{"formula": "Ni5Pt4Mn", "sg": "P4/m", "case": "(110) slab, 8.4 Å film", "xc": "DFT-HSE06", "remark": "doubtful", "spin polarisation near the Fermi level [%]": -35.59}
{"formula": "Ni5Fe", "sg": "Cmmm", "case": "(010) slab, 10.4 Å film", "xc": "DFT-PBEsol", "remark": "doubtful", "spin polarisation near the Fermi level [%]": -69.21}
{"formula": "Ni7Sc3P4", "sg": "C2/m", "case": "point defect Mn(Ni) (site 2 of 4), 1 in 14", "xc": "DFT-HSE06", "spin polarisation near the Fermi level [%]": -8.11, "M_tot per cell [μ_B]": 7.626, "maximum spin magnetic moment on a single atom [μ_B]": 3.884}
{"formula": "Co2Sr3O4Cl2", "sg": "I4/mmm", "case": "(101) slab, 11.4 Å film", "xc": "r2SCAN+rVV10", "spin polarisation near the Fermi level [%]": -74.36, "maximum spin magnetic moment on a single atom [μ_B]": 2.440}
{"formula": "Al5RuMo2", "sg": "P4/mmm", "case": "point defect Fe(Ru), 1 in 4", "xc": "DFT-HSE06", "spin polarisation near the Fermi level [%]": -4.92, "maximum spin magnetic moment on a single atom [μ_B]": 2.930}
{"formula": "GdPt2Ge2", "sg": "P4/nmm", "case": "(100) surface, 4.3 Å film", "xc": "DFT-HSE06", "spin polarisation near the Fermi level [%]": 6.31, "maximum spin magnetic moment on a single atom [μ_B]": 7.061}
{"formula": "IrFe5", "sg": "Cmmm", "case": "(010) slab, 8.6 Å film", "xc": "DFT-PBEsol", "remark": "doubtful", "spin polarisation near the Fermi level [%]": -22.00}
{"formula": "GaVMgO4", "sg": "Imma", "case": "point defect Vac(O)× (next to 1 Ga, 1 Mg and 2 V), 28-atom cell", "xc": "DFT-r2SCAN", "spin polarisation near the Fermi level [%]": 99.95, "M_tot per cell [μ_B]": 8, "maximum spin magnetic moment on a single atom [μ_B]": 1.610}